| Formula | Space group | Theory | Average distance from the Sc site to its 6 nearest neighbors [angstrom] |
|---|---|---|---|
| Sb₃ScSe₄Te₂ | #6 | r2SCAN+D3(BJ) | 2.844 |
| Cu₂InO₄Sc | #10 | r2SCAN | 2.130 |
| NbO₄Sc | #12 | r2SCAN | 2.114 |
| Sc4CSeS2 | P2/m | r2SCAN | 2.591 |
| BiIn₂ScTe₆ | #8 | r2SCAN+D3(BJ) | 2.967 |
| Br₆K₃Sc | #12 | r2SCAN | 2.658 |